Computed values

| crystal | symmetry | system | functional | remark | result |
|---|---|---|---|---|---|
| Ru(0001), with a full layer of H in fcc hollows | - | aniline adsorbed, 1.01 nm² cell | transition-state theory on rev-vdW-DF2//r2SCAN+rVV10 | not checked against measurements | molecular desorption activation energy from the local Arrhenius slope at 250 °C 0.57 eV; log10 of the rate coefficient for molecular desorption in s⁻¹ at 150 °C 9.8; log10 of the rate coefficient for molecular desorption in s⁻¹ at 250 °C 11.1; log10 of the rate coefficient for molecular desorption in s⁻¹ at 350 °C 12.0; log10 of the rate coefficient for molecular desorption in s⁻¹ at 450 °C 12.6 |
| alpha-diarsenic tritelluride | #12 | Ru incorporated on the As sublattice (Ru_As), 4i Wyckoff site, 6 Te neighbours, mean distance 2.87 Å | r2SCAN+rVV10 | the spin is unsure | N_unpaired (q = 0) 1; N_unpaired (q = -1) 0.0; Ru local moment for q = 0 (PAW sphere) 0.53 μB |
| Mo-site Bi in free-standing 2H-MoS2 single layer | - | - | dielectric-dependent range-separated hybrid r2SCAN | a charge is only barely stable; such values missed their lab check | (2-/1-) defect level above the top of the valence band 2.73 eV; (2-/1-) defect level below the bottom of the conduction band 0.02 eV; CTL (-1/-2) w.r.t. vacuum -3.93 eV |
| amorphous In-Ga-O with In:Ga = 3:1 | - | O atom (bonded to 2 In and 1 Ga; 3.31 Å from the defect) at an O vacancy (charge +2; the missing O was bonded to 1 In and 2 Ga; nearest metals Ga at 2.1 Å, In at 2.3 Å, Ga at 2.8 Å, In at 3.4 Å and Ga at 3.4 Å) | HSE06 on r2SCAN geometries | such values missed their lab check; a learned potential made the glass; includes a lasting rearrangement of the glass | ¹⁷O quadrupolar coupling constant C_Q 5.16 MHz |
| the reaction MoO(NH)(OH)* → MoO(OH)N* + H* on Mo/N-terminated β-Mo2N(001) | - | - | r2SCAN+rVV10//rev-vdW-DF2 | this method puts whole depositions too far uphill | reaction energy for separately adsorbed reactants and products -0.16 eV |
| clean rutile TiO2(110) | - | surface O atom (bonded to 3 Ti; 1.1 Å below the surface's top heavy atom; one of 12 alike) | r2SCAN+rVV10 | - | shortest O–Ti bond length 1.94 Å; largest bonded O–Ti distance 2.02 Å |
| reaction Ir(CH2CHCH2)3(g) + AlI3(g) + 3/2 H2(g) → IrAl(s) + 3 CH3CHCH2(g) + 3/2 I2(g) | - | - | CCSD(T) with measured sublimation enthalpies and rev-vdW-DF2's formation energy of the solid | - | Δ_rH(298 K) -0.49 eV |
| Mg-substituted m-phase ZrO2 (P21/c) with a Mg cation fraction of 9.38% and a compensating O-vacancy fraction of 4.69% | - | fully relaxed Zr29Mg3O61 supercell, one special quasi-random structure | HSE06 on r2SCAN+rVV10 geometries | not checked against measurements | calculated VBM–CBM gap (counting any defect levels) 5.08 eV |
| beta-Ga2O3 | C2/m | C on O's site, charge +1, spin 1/2, on the O site with 3 Ga at a mean 1.87 Å, about Cs symmetry, nucleus: Ga with 5 O at 1.90 to 2.07 Å, 2.99 Å from the atom with the most spin | r2SCAN on HSE06 geometries | this charge is never the stable one | e²qQ/h for ⁶⁹Ga 23.4 MHz; spin density integrated over the atom's Voronoi cell 0.005 electrons |
| surface reaction CH3NHCH* → CH3NHC* + H* on the Si-terminated MnP-type RhSi(011) surface (axes b < a < c) | - | - | rev-vdW-DF2 | this method missed its lab check | forward activation barrier from the adsorbed reactant 1.42 eV |
| hydrogen-covered silicon (001)-2×1 surface containing rebonded SB steps | - | reaction PH3(g) + H* → PH2* + H2(g) (exchange with a surface group; the two bonds swap partners) at a surface Si atom that is rebonded to a step, periodic surface cell, 4.73 nm² | ωB97M-V//r2SCAN+rVV10 with a CCSD(T) cluster correction | not checked against measurements | activation barrier from the adsorbed state 2.61 eV; apparent barrier referenced to separated reactants 2.29 eV; reverse activation barrier measured from the adsorbed final state 2.59 eV; ΔE‡_overall, largest rise from any state to a subsequent one, desorption step included 2.61 eV |
| amorphous In-Zn-O with In:Zn = 5:1 | - | In atom (neighbours O at 2.10, 2.10, 2.15 and 2.19 Å; H at 1.87 Å; nearest metal Zn at 2.92 Å; 1.87 Å from the defect) at interstitial H (charge -1; as H on metal; nearest metals In at 1.9 Å, In at 2.0 Å, In at 2.2 Å, In at 3.2 Å and Zn at 3.3 Å) | HSE06 ΔSCF on r2SCAN geometries | not checked against measurements; a learned potential made the glass; usually not the lowest form at this charge; without the cell's charged background, about 0.2 eV higher per unit of positive charge | E_B(In 3d) − ⟨E_B(In 3d, defect-free film)⟩ 0.21 eV |
| W substituting for one Ti atom at a depth of 1.3 Å in Al-terminated Al3Ti(110) | - | - | BEEF-vdW on rescaled rev-vdW-DF2 geometries | the same calculation in rev-vdW-DF2 missed its lab check on pure metals | W-for-Ti substitution energy vs. solid tungsten and titanium 0.57 eV; segregation energy relative to the equivalent site 4.0 Å below the surface (negative if this site is favored) -0.07 eV |
| clean molybdenum (110) surface | - | reaction MoO2Cl2 → MoO2Cl2* (between the inhibitors) at a full inhibitor layer of ethanethiol (bound by EtSH → C2H5S* + ½ H2; 5.9 per nm²), lateral cell area 1.54 nm², under 10 Pa of gas | transition-state theory on optB88-vdW//r2SCAN+rVV10 | not checked against measurements; from a constrained structure, not a true saddle; the adsorbed precursor is ionized, so this holds only at about one per cell; the inhibitors move aside, over an unknown barrier; the top may be a constrained point on the way into the layer; with estimated vibrations | Arrhenius parameter E_a for the rate constant from the adsorbed state at 400 °C 1.06 eV; log k (base 10, k in s⁻¹) for the surface reaction from the adsorbed state at 400 °C 4.2 |
| bare α-Al2O3(0001) | - | C atom (bonded to 3 H and C; one of 4 alike) of intact adsorbed SiH3(NiPr2), coverage 0.73 per nm² | r2SCAN ΔSCF on r2SCAN+rVV10 geometries | not checked against measurements; at best metastable, as a reacted form is lower | C 1s binding energy shift relative to C bonded to 3 H and C in gas-phase SiH3(NiPr2) -0.50 eV; C 1s chemical shift in the initial-state approximation, referenced to carbon bonded to 3 H and one C in the free SiH3(NiPr2) molecule 0.41 eV; final-state contribution to the C 1s core-level shift relative to C bonded to 3 H and C in gas-phase SiH3(NiPr2) -0.91 eV |
| InGaZnO4 in a low-density amorphous state at 5.24 g/cm³ | - | Ga atom (neighbours O at 1.83, 1.83 and 1.88 Å; H at 1.59 Å; nearest metal Zn at 3.06 Å; 1.59 Å from the defect) at an O vacancy holding two H (charge 0; as two H on metals; the missing O was bonded to 2 Ga and 2 Zn; nearest metals Ga at 1.8 Å, Zn at 2.1 Å, Ga at 2.7 Å, Zn at 2.7 Å and Zn at 3.6 Å) | LAK ΔSCF on r2SCAN geometries | not checked against measurements; a learned potential made the glass; includes a lasting rearrangement of the glass | E_B(Ga 2p) − ⟨E_B(Ga 2p, defect-free film)⟩ -0.08 eV |